Simulation summary

With HSE06, we obtain for the In-Au pair (In_{Si}–Au_{Si}) in Si (silicon) (charge -1, spin 1/2, about Cs symmetry, nucleus: Au with 3 Si at 2.35 to 2.39 Å and 1 In at 2.74 Å, part of the defect, 2.38 Å from the atom with the most spin) a net spin on the atom (in its Voronoi cell) of 0.173 electrons, a net s spin on the atom (in its PAW sphere) of -0.003 electrons, a net p spin on the atom (in its PAW sphere) of 0.082 electrons and a net d spin on the atom (in its PAW sphere) of 0.040 electrons.
With r2SCAN on HSE06 geometries, we obtain for Ca on the Si site in 4H-silicon carbide (4H polytype, charge +1, spin 3/2, on the quasi-cubic site of Si, about Cs symmetry, nucleus: Si with 4 C at 1.83 to 1.89 Å, 3.85 Å from the atom with the most spin, mean of 4 alike) (remark: a state with opposed spins is lower; the ground state is unsure) a net spin on the atom (in its Voronoi cell) of 0.001 electrons.
With PBEsol on HSE06 geometries, we obtain for Cu on Ga's site in zinc-blende GaP [F-43m] (charge -1, spin 1/2, about C1 symmetry, nucleus: Ga with 4 P at 2.34 to 2.37 Å, 3.87 Å from the atom with the most spin) a net spin on the atom (in its Voronoi cell) of 0.002 electrons.
Calculations on Ca on Hf's site next to Si on Hf's site in monoclinic HfO2 [P21/c] (charge -1, spin 1/2, about C1 symmetry, nucleus: Si with 5 O at 1.67 to 1.84 Å, part of the defect, 1.73 Å from the atom with the most spin) with PBEsol on HSE06 geometries (remark: this charge is never the stable one) yield a net spin on the atom (in its Voronoi cell) of -0.002 electrons.
With r2SCAN on HSE06 geometries, we obtain for the Ti-C pair (Ti_{Al}–C_{N}) in AlN (aluminum nitride) (charge -1, spin 1/2, about Cs symmetry, nucleus: Al with 4 N at 1.85 to 1.90 Å, 3.14 Å from the atom with the most spin, mean of 2 alike) a net spin on the atom (in its Voronoi cell) of 0.006 electrons.
Calculations on the Mn-F pair (Mn_{Ga}–F_{N}) in GaN (gallium nitride) (charge +2, spin 2, about Cs symmetry, nucleus: F with 3 Ga at 2.17 to 2.22 Å and 1 Mn at 2.29 Å, part of the defect, 2.29 Å from the atom with the most spin) with HSE06 yield a net spin on the atom (in its Voronoi cell) of 0.054 electrons, a net s spin on the atom (in its PAW sphere) of 0.003 electrons and a net p spin on the atom (in its PAW sphere) of 0.024 electrons.
Calculations on Ta on Hf's site next to interstitial H in HfZrO4 [Pc] (polar orthorhombic phase, Hf and Zr in alternate (001) planes, charge -1, spin 1/2, about C1 symmetry, nucleus: Hf with 7 O at 2.09 to 2.33 Å and 1 H at 2.44 Å, 3.43 Å from the atom with the most spin) with DD-PBE0 on HSE06 geometries yield a net spin on the atom (in its Voronoi cell) of 0.027 electrons.
With DD-PBE0 on HSE06 geometries, we obtain for P on Ge's site next to interstitial O in zinc-blende SiGe [F-43m] (an ordered alloy, charge 0, spin 1/2, about Cs symmetry, nucleus: Si with 1 P at 2.32 Å and 3 Ge at 2.37 to 2.41 Å, 2.32 Å from the atom with the most spin, mean of 2 alike) (remark: this charge is never the stable one; probably depends on the cell's size; sensitive to the k-mesh) a net spin on the atom (in its Voronoi cell) of 0.063 electrons.
With r2SCAN on HSE06 geometries, we obtain for Pd on the Al site in α-alumina [R-3c] (charge -2, spin 1/2, about C1 symmetry, nucleus: O with 3 Al at 1.80 to 1.92 Å and 1 Pd at 2.30 Å, 2.3 Å from the atom with the most spin) a net spin on the atom (in its Voronoi cell) of 0.068 electrons.
With r2SCAN on HSE06 geometries, we obtain for the Zr-Si pair (Zr_{La}–Si_{La}) in hexagonal lanthanum oxide (charge +1, spin 1/2, about Cs symmetry, nucleus: La with 7 O at 2.40 to 2.66 Å, 4.01 Å from the atom with the most spin, mean of 2 alike) (remark: this charge is never the stable one) a net spin on the atom (in its Voronoi cell) of 0.005 electrons.
With PBEsol on HSE06 geometries, we obtain for the P-Bi pair (P_{Ge}–Bi_{Ge}) in Ge (germanium) (at the measured lattice, charge +1, spin 1/2, about Cs symmetry, nucleus: Ge with 4 Ge at 2.44 to 2.45 Å, 5.95 Å from the atom with the most spin, mean of 2 alike) (remark: this charge is never the stable one) a net spin on the atom (in its Voronoi cell) of 0.011 electrons.
Calculations on the vacancy-La pair (V_{O}–La_{Zr}) in monoclinic zirconia [P2_1/c] (charge +2, spin 1/2, on the O site with 3 Zr at a mean 2.09 Å, about C1 symmetry, nucleus: La with 7 O at 2.24 to 3.00 Å, part of the defect, 3.29 Å from the atom with the most spin) with DD-PBE0 on HSE06 geometries yield a net spin on the atom (in its Voronoi cell) of -0.003 electrons.